crystal  space group  system  theory  remark  classical energy barrier to three-dimensional migration (no ZPE) [eV]  activation barrier for 3D migration including zero-point vibrational energy [eV]
VSi₂ (vanadium disilicide)  P6₂22  Fᵢ diffusion  r2SCAN  not checked against measurements; reaching this path from the most stable site may cost more  0.57  0.55